Simulation summary

optB86b-vdW gives orthorhombic AgCs$_2$SeCl (Cmc2$_1$) a crystallographic density D$_x$ of 4.77 g/cm³ and an energy above the lowest-energy combination of other phases of 52 meV/atom.
SCAN predicts that Ba24LaO25 (I4/m) has a crystallographic density D$_x$ of 6.07 g/cm³ and a N(E$_F$) of 0.11 per eV per atom.
r²SCAN predicts that rhombohedral Sc$_2$AgTe$_4$ (R$\bar{3}$m) has a crystallographic density D$_x$ of 5.77 g/cm³, an energy above the lowest-energy combination of other phases of 91 meV/atom, an E$_{coh}$ per atom of 3.81 eV per atom and a N(E$_F$) of 0.40 per eV per atom.
r²SCAN gives tetragonal PaDyO$_4$ (I4$_1$/amd) a crystallographic density D$_x$ of 9.87 g/cm³ and an energy above the lowest-energy combination of other phases of -168 meV/atom.
r²SCAN gives trigonal Zr$_2$Mg$_6$C (P$\bar{3}$m1) a crystallographic density D$_x$ of 2.97 g/cm³, an energy above the lowest-energy combination of other phases of 22 meV/atom, an E$_{coh}$ per atom of 3.48 eV per atom and a N(E$_F$) of 0.44 per eV per atom.
r²SCAN gives tetragonal yttrium digermanate a crystallographic density D$_x$ of 5.02 g/cm³, an energy above the lowest-energy combination of other phases of 8 meV/atom and an E$_{coh}$ per atom of 6.11 eV per atom.
r²SCAN predicts that orthorhombic Al$_2$SrC$_2$ (Amm2) has a crystallographic density D$_x$ of 3.63 g/cm³, an energy above the lowest-energy combination of other phases of 31 meV/atom and an E$_{coh}$ per atom of 5.03 eV per atom.
r²SCAN gives CaNiO3 (Pnma) a crystallographic density D$_x$ of 4.85 g/cm³, an energy above the lowest-energy combination of other phases of 101 meV/atom and an E$_{coh}$ per atom of 4.88 eV per atom.